First-principles data

the (101) triclinic Ga<sub>16</sub>Ag<sub>15</sub>KSe<sub>24</sub>S<sub>8</sub> surface (#1) was studied in r2SCAN meta-GGA (remark: perhaps lowered by a distortion), where its surface energy equals 0.49 J/m2.
Within r2SCAN meta-GGA, the (211) surface of Sr6In2O (Fm-3m) is found to have a work function of 2.58 eV.